Al$_{2}$O$_{3}$ (space group Pnnm, no. 58)
functional: r²SCAN
avg. Bader vol. (Al): 3.6 Å3
avg. Bader vol. (O): 19.0 Å3

LiLa5Si4ON10 (space group P1)
functional: r²SCAN
shortest Si–O distance: 1.65 Å
shortest Si–N distance: 1.71 Å
shortest Li–N distance: 1.98 Å
shortest La–N distance: 2.42 Å
shortest La–O distance: 2.42 Å

Ca$_{2}$BiSbO$_{6}$ (space group R3, no. 146)
functional: r²SCAN
ratio of bulk to shear moduli (K/G): 2.31
longitudinal acoustic velocity: 5.71 km/s
transverse speed of sound: 2.99 km/s
mean acoustic wave velocity: 3.34 km/s
θ$_{D}$: 411 K
minimum lattice thermal conductivity κ$_{min}$: 1.1 W/(m·K)

Zr$_{5}$Sn$_{2}$C$_{3}$ (space group R$\bar{3}$m, no. 166)
functional: r²SCAN
reflectance at 450 nm: 46 %
reflectance at 550 nm: 51 %
reflectance at 633 nm: 49 %
reflectance at 650 nm: 49 %

GaCrIrO$_{6}$ (space group P4$_{2}$nm, no. 102)
functional: r2SCAN+U
convex hull distance ΔE$_{hull}$: 20 meV atom⁻¹
density: 7.49 g/cm^3
ΔH$_{f}$ (incl. SOC): -1.658 eV atom⁻¹

Pb$_{5}$Te$_{4}$S (space group R$\bar{3}$m, no. 166)
functional: HSE06
calculated band gap E$_{g}$: 1.0 eV

Ba$_{2}$V$_{5}$O$_{8}$(PO$_{4}$)$_{4}$ (space group Cm, no. 8)
functional: r2SCAN+U
average electron effective mass: 3.90 m0

BaSrCa2Au (space group P4/mmm)
functional: r²SCAN
shear modulus of elasticity: 12.4 GPa
modulus of elasticity in tension: 31.3 GPa
transverse contraction ratio: 0.26
density: 3.82 g/cm^3
inverse volume compressibility: 21.6 GPa
universal anisotropy index A^U: 0.29

C$_{16}$H$_{30}$N$_{2}$O$_{4}$ (space group C2, no. 5)
functional: r2SCAN+rVV10
hole effective mass along c: 9.6 m0
hole effective mass along the b axis: 31 m0

Sr6Y2Ga4O15 (space group C2)
functional: r²SCAN
elastic stiffness constant C$_{44}$: 44.5 GPa
elastic stiffness constant C$_{55}$: 59.9 GPa
elastic stiffness constant C$_{66}$: 43.7 GPa
elastic stiffness constant C$_{15}$: -2.6 GPa
elastic stiffness constant C$_{25}$: 5.0 GPa
elastic stiffness constant C$_{35}$: -4.9 GPa

Ba$_{2}$Pt$_{6}$GaSb (space group C2/m, no. 12)
functional: r²SCAN
Re ε$_{r}$ at 633 nm wavelength: 2.1
imaginary part of the dielectric function at 633 nm: 20

K2Ac2Hf3O10 (space group I4/mmm)
functional: r²SCAN
K 3p orbital occupancy per atom: 6.0
occupied K 3p band centre relative to the VBM: -11.56 eV
Ac 6d orbital occupancy per atom: 1.0
occupied Ac 6d band centre relative to the VBM: -2.55 eV
Ac 5f orbital occupancy per atom: 0.4
occupied Ac 5f band centre relative to the VBM: -2.04 eV

Tl$_{3}$PO$_{4}$ (space group P6$_{3}$, no. 173)
functional: r2SCAN shifted to the HSE06 gap
direct absorption edge (α = 1 μm⁻¹): 3.99 eV
calculated offset of the absorption onset above the band gap: 0.55 eV
direct absorption edge (α = 10 μm⁻¹): 4.13 eV
direct absorption coefficient at 589 nm: 0.00 per μm
maximum theoretical PV efficiency for a 0.5-micrometer-thick absorber (direct absorption only): 0.0 %

Ti$_{2}$TeS$_{2}$ (space group P2$_{1}$/m, no. 11)
functional: r²SCAN
shortest Ti–S distance: 2.38 Å
shortest Ti–Te distance: 2.86 Å

Y$_{6}$GaSe$_{3}$S$_{2}$ (space group C2/m, no. 12)
functional: r²SCAN
average QTAIM charge of Y: 1.72 e
average QTAIM charge of Ga: -2.28 e
average QTAIM charge of Se: -1.56 e
average QTAIM charge of S: -1.68 e

La$_{2}$Rh$_{9}$B$_{6}$ (space group P6/mmm, no. 191)
functional: r²SCAN
La 5d orbital occupancy per atom: 1.8
centroid of the occupied La 5d PDOS (E$_{F}$ = 0): -3.27 eV
La 4f orbital occupancy per atom: 0.2
centroid of the occupied La 4f PDOS (E$_{F}$ = 0): -2.40 eV
Rh 4d orbital occupancy per atom: 8.2
centroid of the occupied Rh 4d PDOS (E$_{F}$ = 0): -3.33 eV